Calculated properties

r2SCAN+U+rVV10 gives CsYCoCl6 (C2, monoclinic) an other spins edge below the valence band top of 0.07 eV and an other spins edge above the conduction band bottom of 1.60 eV.
r2SCAN+U predicts that Tl2U3MoO12 (C2/m, monoclinic) has an other spins edge below the valence band top of 1.15 eV and an other spins edge above the conduction band bottom of 0.19 eV.
r2SCAN+rVV10 predicts that C8H20Cu3N2O14P4 (P-1, triclinic) has an other spins edge below the valence band top of 0.08 eV and an other spins edge above the conduction band bottom of 0.12 eV.
r²SCAN predicts that BaEuAl4O8 (P-31m) has an other spins edge below the valence band top of 4.95 eV and an other spins edge above the conduction band bottom of 0.15 eV.
r²SCAN predicts that K2EuP4O12 (I-4, tetragonal) has an other spins edge below the valence band top of 5.83 eV and an other spins edge above the conduction band bottom of 0.06 eV.
r2SCAN+U+rVV10 predicts that MgInVCl6 (C2, monoclinic) has an other spins edge below the valence band top of 0.02 eV and an other spins edge above the conduction band bottom of 1.32 eV.
r²SCAN gives RbCrP2O5S2 (C2, monoclinic) an other spins edge below the valence band top of 0.58 eV and an other spins edge above the conduction band bottom of 0.83 eV.
r2SCAN+U predicts that ZnCrTi(PO4)3 (R3c, rhombohedral) has an other spins edge below the valence band top of 0.75 eV and an other spins edge above the conduction band bottom of 0.01 eV.
r2SCAN+U gives Cu2Ti3Nb(PO4)6 (R3, rhombohedral) an other spins edge below the valence band top of 0.14 eV and an other spins edge above the conduction band bottom of 0.02 eV.
r2SCAN+U gives MgCrP4O12 (C2/c) an other spins edge below the valence band top of 3.51 eV and an other spins edge above the conduction band bottom of 1.27 eV.
r2SCAN+U predicts that Mg2Cr3O8 (P-1, triclinic) has an other spins edge below the valence band top of 1.20 eV and an other spins edge above the conduction band bottom of 1.60 eV.
r2SCAN+U predicts that KLiPuCl6 (P-31c) has an other spins edge below the valence band top of 0.49 eV and an other spins edge above the conduction band bottom of 1.07 eV.
r2SCAN+U gives Rb2PaNp3O12 (P-1, triclinic) an other spins edge below the valence band top of 0.69 eV and an other spins edge above the conduction band bottom of 0.02 eV.
r2SCAN+rVV10 predicts that K2Pr4O2Cl9 (P21/m) has an other spins edge below the valence band top of 4.47 eV and an other spins edge above the conduction band bottom of 0.00 eV.
r2SCAN+U gives Cs2CrH4F10 (P21/c) an other spins edge below the valence band top of 1.54 eV and an other spins edge above the conduction band bottom of 1.46 eV.
r2SCAN+rVV10 predicts that VP2H8Br6 (I4/m, tetragonal) has an other spins edge below the valence band top of 0.30 eV and an other spins edge above the conduction band bottom of 0.80 eV.
r2SCAN+U predicts that CrAm2SbO7 (Imma, orthorhombic) has an other spins edge below the valence band top of 0.91 eV and an other spins edge above the conduction band bottom of 1.06 eV.
r2SCAN+U predicts that Ba7Cr(BO3)6 (P-1, triclinic) has an other spins edge below the valence band top of 0.03 eV and an other spins edge above the conduction band bottom of 1.91 eV.
r2SCAN+U gives CaCrP2O7 (P-1, triclinic) an other spins edge below the valence band top of 2.71 eV and an other spins edge above the conduction band bottom of 1.17 eV.
r2SCAN+rVV10 predicts that Tl4US4 (C2/m, monoclinic) has an other spins edge below the valence band top of 0.98 eV and an other spins edge above the conduction band bottom of 0.31 eV.
r2SCAN+rVV10 gives Rb3Sc2US6 (C2/m, monoclinic) an other spins edge below the valence band top of 2.29 eV and an other spins edge above the conduction band bottom of 0.18 eV.
r2SCAN+U predicts that Fr2TlVF6 (R-3m, rhombohedral) has an other spins edge below the valence band top of 2.12 eV and an other spins edge above the conduction band bottom of 1.19 eV.
r2SCAN+U gives Cs2Ni3F8 (C2/m, monoclinic) an other spins edge below the valence band top of 0.12 eV and an other spins edge above the conduction band bottom of 0.12 eV.
r2SCAN+U+rVV10 predicts that SnVBr4 (P2/m, monoclinic) has an other spins edge below the valence band top of 0.56 eV and an other spins edge above the conduction band bottom of 0.05 eV.
r2SCAN+rVV10 gives C12H8CuN10 (P21/c, monoclinic) an other spins edge below the valence band top of 0.23 eV and an other spins edge above the conduction band bottom of 1.06 eV.
r2SCAN+rVV10 predicts that K2LiGdCl6 (Fm-3m, cubic) has an other spins edge below the valence band top of 0.00 eV and an other spins edge above the conduction band bottom of 0.95 eV.
r2SCAN+U gives NaMoSiO5 (C2/c, monoclinic) an other spins edge below the valence band top of 1.82 eV and an other spins edge above the conduction band bottom of 0.74 eV.
r²SCAN gives Ba5Nb3O3F20 (P63/m, hexagonal) an other spins edge below the valence band top of 0.00 eV and an other spins edge above the conduction band bottom of 4.53 eV.
r2SCAN+rVV10 gives Hg2PuCl8 (P-1, triclinic) an other spins edge below the valence band top of 0.14 eV and an other spins edge above the conduction band bottom of 1.09 eV.
r2SCAN+U predicts that NaSrCrO4 (P21/m, monoclinic) has an other spins edge below the valence band top of 2.14 eV and an other spins edge above the conduction band bottom of 0.83 eV.
r2SCAN+U gives NaMo(SO4)2 (P-3, trigonal) an other spins edge below the valence band top of 1.27 eV and an other spins edge above the conduction band bottom of 0.19 eV.
r2SCAN+U predicts that Na2NiCrF7 (Imma, orthorhombic) has an other spins edge below the valence band top of 0.13 eV and an other spins edge above the conduction band bottom of 0.91 eV.